According to B2GP-PLYP-D3(BJ)//ωB97X-D3(BJ), the gas-phase ion-pair formation e⁻ + PtCl2(cod) → PtCl2⁻ + cod⁺ + e⁻ (cod: 1,5-cyclooctadiene) (remark: not checked against measurements) has a thermodynamic threshold (T = 0 K) of 8.72 eV.

According to r2SCAN, a Ga atom (bonded to 5 O; 3.71 Å from the defect) at interstitial H (charge -1; as a hydroxyl; nearest metals Zn at 2.5 Å, Ga at 2.5 Å, Zn at 2.6 Å, Ga at 2.7 Å and Zn at 2.8 Å) in amorphous oxide of Ga and Zn in the atomic ratio 1:2 (remark: such values missed their lab check; a learned potential made the glass; it may ionize in a larger cell; metals trap two of the electrons, and in HSE06 such forms are almost never as stable as charge +1; the sign means little, as η is near 1) has a ⁷¹Ga NMR quadrupolar coupling parameter C_Q of 28.8 MHz and an EFG asymmetry parameter η of 0.95.

According to r2SCAN, a Zn atom (bonded to 4 O; 3.24 Å from the defect) (the higher in shift of 2 such) at an O vacancy with one H 2.2 Å away (charge -1; as H on metal; the missing O was bonded to 1 In and 3 Zn; the metals nearest to the vacant site are Zn at 1.6 Å, In at 1.9 Å, Zn at 2.1 Å, Zn at 2.2 Å and Zn at 3.2 Å) in amorphous oxide of In and Zn in the atomic ratio 1:3 (remark: not checked against measurements; a learned potential made the glass; the structure isn't a minimum in HSE06; it may ionize in a larger cell; metals trap two of the electrons, and in HSE06 such forms are almost never as stable as charge +1; without the cell's charged background, about 0.2 eV higher per unit of positive charge; with the core hole its sign may differ) has a Zn 1s binding energy shift without final-state effects, relative to the Zn average in the defect-free film of 0.32 eV and an initial-state ΔBE(Zn 1s) vs. the same atom without the defect of 0.00 eV.

According to RPBE, Ir at the Σ17 (530)[001] STGB in bcc Mo (A = 0.87 nm² per solute) (remark: the same calculation in r2SCAN missed its lab check) has a ΔE_seg for the most stable segregation site, bulk Mo substitutional reference (negative = attractive) of -1.25 eV.

According to r2SCAN on r2SCAN+rVV10 geometries, the reaction Sn-O + HCl → Sn-Cl + H-O of one molecule with one Sn-O bond in non-crystalline SnO2 (representative scissile bond of 2.05 Å, attacked Sn center 6-fold coordinated by O, departing O 3-fold by Sn, angled 102° and 130° from that bond) (remark: the same calculation in r2SCAN+rVV10 missed its lab check on reaction energies; a learned potential made the glass; other bonds change too; the search is unsure in glasses with a metal; the molecule falls apart with no barrier; includes a lasting rearrangement of the glass) has an energy of reaction from the separated gas molecule and glass, negative when energetically favored of 2.46 eV.

According to HSE06 on r2SCAN geometries, a Zn atom (neighbours O at 1.86, 1.88 and 1.91 Å; nearest metal Ga at 3.06 Å; 4.64 Å from the defect) at an O vacancy with two H 3.0 Å away (charge +1; as H2; the missing O was bonded to 1 Ga and 2 Zn; the metals nearest to the vacant site are Ga at 1.8 Å, Zn at 2.6 Å, Zn at 2.8 Å, In at 3.1 Å and Ga at 3.7 Å) in amorphous InGaZnO4 of low density (4.75 g/cm³) (remark: a learned potential made the glass; the structure isn't a minimum in HSE06; this form is never the stable one in HSE06) has a site-projected s spin magnetisation (PAW sphere) of 0.004 electrons, an α minus β p-electron population in the atom's PAW sphere of 0.003 electrons and a local d spin magnetization in the PAW sphere of 0.001 electrons.

According to r2SCAN, non-polar orthorhombic (Pbcn) HfO2 with N on 3.12% of the anion sites and F on 3.12% of the anion sites (stress-free, Hf32O60N2F2 cell) (remark: not checked against measurements) has a relative energy (polar Pca2_1 phase = 0) of 43.5 meV per formula unit.

At the r2SCAN level, silica [P4_2/mnm, No. 136] (rutile-type, pulled along [110] with all other stress components at zero) (remark: past the first instability in r2SCAN) shows a transverse strain perpendicular to the loading direction and to [001] at 20% tensile strain of 3.7 %.

According to r2SCAN+rVV10 on rescaled rev-vdW-DF2 geometries, one ruthenium atom incorporated substitutionally on the tantalum sublattice 3.7 Å beneath the epsilon-TaN(10-11) surface terminated by nitrogen (remark: the same calculation in rev-vdW-DF2 missed its lab check on pure metals) has a formation energy of substitutional Ru on the Ta site (referenced to the elemental solids) of 4.47 eV.

According to r2SCAN on PBEsol geometries, ruthenium atoms randomly occupying nickel lattice sites in nickel monoaluminide [Pm-3m, No. 221] (c = 6.1/100 per lattice site, or 12% relative to Ni sites only) has a rough proportion of the projected density of states (PDOS) at the Fermi energy due to nickel of 80 %, a rough proportion of the projected density of states (PDOS) at the Fermi energy due to aluminum of 7 % and a rough proportion of the projected density of states (PDOS) at the Fermi energy due to ruthenium of 14 %.

At the r2SCAN+rVV10 level, Mg/Ta co-substituted GaN in the layered hexagonal phase, kept flat, with cation-site fractions of 16.7% and 8.33%, respectively (zero stress, one Ga36Mg8Ta4N48 special quasirandom structure (SQS)) shows a V/N_cation of 22.53 Å^3 and a ratio of lattice constants c/a of 1.341.

At the rev-vdW-DF2 level, an ordered monolayer of the phosphonic acid C18H39O3P (R-PO(OH)2 → RPO3H* + ½ H2, R = octadecyl) on tetragonal W2N of β-Mo2N type, bare (001) surface (2-molecule cell, 3.64 molecules/nm²) (remark: not checked against measurements) shows a work function of the bare surface of 4.23 eV.

At the r2SCAN on HSE06 geometries level, aluminum substituting for hafnium complexed with an interstitial lithium atom in m-hafnium oxide (charge +1, spin 1/2, about C1 symmetry, nucleus: Hf with 7 O at 2.05 to 2.23 Å, 2.2 Å from the atom with the most spin) shows a N↑ − N↓ in the atom's Voronoi cell of -0.014 electrons.

At the rev-vdW-DF2 level, the reaction Rh(acac)(cod)* → Rh(cod)* + acac* on Rh(211) precovered with 1.1 acac per nm² (1.78 nm² cell, acac: acetylacetonate, cod: 1,5-cyclooctadiene) (remark: the barrier may be far too high, as the path may not begin at the reactant's lowest pose) shows a r(Rh···O) of the scissile bond in the transition structure of 2.94 angstrom, an imaginary frequency of the transition state (magnitude, rigid slab) of 37 1/cm, a net Bader charge of the adsorbate at the transition state of -0.31 e and a ZPE(TS) − ZPE(reactant state) of 0.04 eV.

According to r2SCAN+rVV10, a wurtzite-phase Al0.67Sc0.33N(0001) layer between two platinum (111) contacts held at the same potential (8-cation-plane film, zigzag-chain ordered alloy, fcc Pt electrodes strained in-plane to match the film, sharp interfaces, single domain, W monolayer in place of the interfacial Pt plane of the top electrode, P directed toward the top interface) (remark: not checked against measurements; an electrode reconstructed) has a shift of the top interface's electron barrier from the unmodified interface's of -0.68 eV.

At the PBEsol level, the band of the Ir-C stretch of CH3 bonded to Ir (one mode per cell) at the reacting site after the step Pt(MeCp)Me3 → Pt(MeCp)Me2* + Me* on pristine Ir(111) slab (A_cell = 1.0 nm²) (remark: not checked against measurements; other bonds also changed, which the equation doesn't show; the product may have lower forms) shows an IR intensity per cell from the dynamic dipole normal to the surface of 0.0 km/mol.

According to r2SCAN with HSE06 band edges, copper substituting for lanthanum in hexagonal lanthanum oxide [P-3m1, No. 164] (remark: this method missed its lab check on levels) has a zero-phonon line for electron capture in charge state -1 of 2.83 eV, a Franck–Condon shift for electron capture at charge -1 of 1.91 eV, a ⟨ħω⟩ (e⁻ capture, initial q = -1) of 38 meV, a lower bound on the electron–phonon coupling strength (Huang–Rhys S) for electron capture at defect charge -1 of 50.6, a classical barrier for nonradiative electron capture in the -1 charge state of 0.11 eV and a photoluminescence linewidth at 300 K for recombination of a conduction-band electron with the defect in charge state -1 of 0.80 eV.

According to DD-PBE0 on HSE06 geometries, Ag on Ga's site in wurtzite GaN [P63mc] (charge 0, spin 1, about Cs symmetry, nucleus: Ag with 4 N at 2.13 to 2.18 Å, part of the defect, 2.18 Å from the atom with the most spin) has a N↑ − N↓ in the atom's Voronoi cell of 0.460 electrons.

According to r2SCAN+rVV10, the tetragonal SrTiO3(001) surface with SrO termination, bare to begin with, plus 0.8 adsorbed HCl per nm² (A = 1.21 nm² per surface cell) (remark: from a provisional projection) has an average ICOHP of the Cl-Sr bonds for added Cl coordinated to 2 Sr of -0.90 eV and an average Cl–Sr ICOBI of added Cl atoms coordinated to 2 Sr of 0.14.

At the RPBE on r2SCAN+rVV10 geometries level, a shorted capacitor of polar (Pca21) ZrO2 (001) on Ti-ended TiN(111) and under Mo(110) (8 cation planes thick, rock-salt TiN and bcc Mo strained to fit the film, abrupt single-domain model, polarization counted from cubic fluorite, polarized away from the top interface) (remark: not checked against measurements; a band edge is near the Fermi level in r2SCAN+rVV10, so carriers may spill into the film) shows a through-thickness electric field in the film (positive along P, negative against it) of -5.5 MV/cm.

At the PBEsol level, vacancies created by randomly removing Si atoms in rhodium silicide [Pnma, No. 62] (c = 12.0/100 per lattice site, or 24% relative to Si sites only) (remark: the lattice partly rebuilt itself on relaxing; a cell changed shape, which a film might not allow; not fully relaxed) shows an RMS atomic displacement from lattice sites of 0.73 angstrom and a largest eigenvalue of the strain tensor relative to the volume-matched perfect crystal, in any cell, accurate to within 2 points of 10.7 %.

At the transition-state theory on PBEsol level, the Co monomer on Ru(0001) with a quarter of the first-layer atoms replaced by Sb (remark: not checked against measurements; the added element's arrangement is assumed) shows a hopping rate per path in the easiest direction at 25 °C of 2.6 s⁻¹, a hopping rate per path in the easiest direction at 100 °C of 670 s⁻¹, a hopping rate per path in the easiest direction at 250 °C of 380000 s⁻¹ and a hopping rate per path in the easiest direction at 400 °C of 1.3e+07 s⁻¹.

At the r2SCAN on HSE06 geometries level, sulfur substituting for oxygen in alpha-quartz germanium dioxide (charge +1, spin 1/2, about C1 symmetry, nucleus: O with 2 Ge at 1.72 to 1.77 Å, 3.09 Å from the atom with the most spin) (remark: a lower, rearranged state exists) shows a ¹⁷O quadrupolar coupling constant CQ of -7.70 MHz and a N↑ − N↓ in the atom's Voronoi cell of 0.015 electrons.

At the HISS level, H interstitial close to the Ge(001)/Al2O3 interface (7.0 Å into the Ge from interface 2, lower (001) face of Ge against Al2O3, bonded to 2 Ge at charge +1 and to 1 Ge at charge -1) (remark: one site in one model; the same calculation in HSE06 missed its lab check) shows a (+1/-1) charge transition level above the Ge VBM of 0.55 eV.

At the HSE06 ΔSCF on r2SCAN+rVV10 geometries level, a Hf atom (bonded to 4 Cl and H) of intact adsorbed HfCl4 on germanium (100) surface in the 2×1 reconstruction with one hydrogen atom bonded to each dimer atom (coverage 0.78 × 10¹⁴ cm⁻²) (remark: not checked against measurements; less sure, as electrons probably drifted into a level that the hole pulls down; less sure for a transition metal in a compound) shows a Hf 4f7/2 core-level shift with respect to Hf bound to 4 Cl atoms in gaseous HfCl4 of -1.97 eV.

At the r2SCAN level, La migration by the vacancy mechanism in TiB2 [P6/mmm] (on Ti's site, paired with a vacancy of Ti) shows a net Bader charge of the La atom in the transition state of 1.20 e, a La magnetic moment at the saddle point of 0 μB, a V_rel (saddle point) of 22.1 Å^3, a d_min(La-B) at the TS of 2.48 angstrom and a d_min(La-Ti) at the TS of 2.99 angstrom.

At the HSE06 on r2SCAN geometries level, a Ga atom (bonded to 4 O; 2.43 Å from the defect) at interstitial H (charge +1; as a hydroxyl; nearest metals Ga at 2.4 Å, Ga at 2.4 Å, Ga at 2.4 Å, Ga at 2.5 Å and Ga at 2.9 Å) in amorphous oxide of Ga and Zn in the atomic ratio 5:1 (remark: such values missed their lab check; a learned potential made the glass) shows a ⁷¹Ga NMR quadrupolar coupling parameter C_Q of -24.3 MHz.

At the r2SCAN ΔSCF on r2SCAN+rVV10 geometries level, a surface O atom (bonded to 2 Al, and to Si of the adsorbate; 0.2 Å above the adsorbate-free surface's top heavy atom; one of 2 alike) beside the adsorbed product of the step SiCl3* → SiCl2* + Cl* (earlier: Si2Cl6 dissociates at its bond to SiCl3; SiCl3 = trichlorosilyl) on clean α-Al2O3(0001) slab (coverage 0.73 × 10¹⁴ cm⁻²) (remark: its lab check passed, but had no case like this; the product may have lower forms) shows an O 1s core ionization energy (relative to the vacuum level of the surface with no adsorbate, calibrated using one experimental peak) of 537.23 eV, an O 1s core-level shift with respect to the substrate line of 1.89 eV, an O 1s BE shift from the substrate line (initial-state part only) of 1.87 eV and a final-state relaxation term in BE(O 1s) − BE(substrate O 1s) of 0.02 eV.

According to DD-PBE0 on HSE06 geometries, aluminum substituting for boron complexed with a nitrogen antisite on the boron site in h-boron nitride [P6_3/mmc, No. 194] (at the measured lattice, charge +1, spin 1/2, about C1 symmetry, nucleus: N with 1 N at 1.40 Å and 2 B at 1.47 to 1.52 Å, 1.4 Å from the atom with the most spin) has an isotropic part of the nitrogen-14 hyperfine tensor of 0.51 MHz, a ¹⁴N dipolar HFCC A_dip (A∥ = A_iso + 2A_dip) of 5.55 MHz, an e²Qq/h (¹⁴N) of 5.69 MHz and a N↑ − N↓ in the atom's Voronoi cell of 0.086 electrons.

According to r2SCAN+rVV10, the ligand transfer F* + AlCl(CH3)2 → Cl* + AlF(CH3)2, which hands Cl to a top Zr atom (originally bonded to 6 F) on β-ZrF4(100) (1.54 nm² cell) (remark: this method missed its lab check on barriers; a higher saddle may lie on the way; a lower path may exist; a more strongly bound state lies off this path) has a max_(i<j) (Ej − Ei) along the reaction path, including desorption of 1.82 eV.

According to r2SCAN+rVV10//rev-vdW-DF2, SiH4 adsorbed on Ru/Si-terminated CsCl-type RuSi(110) precovered with 3.1 PF3 per nm² (lateral cell area: 0.97 nm²) (remark: the same calculation in rev-vdW-DF2 missed its lab check on clean surfaces) has an adsorption energy, with more negative values meaning stronger binding of -1.39 eV.

According to DD-PBE0 on HSE06 geometries, a substitutional beryllium dopant complexed with a substitutional magnesium dopant in diamond (carbon) (net charge 0, S = 1 spin state, roughly trigonal (C_3v)) has a spin population summed over all Be atoms of 0.01 electrons, a spin population summed over all C atoms of 1.90 electrons and a spin population summed over all Mg atoms of 0.10 electrons.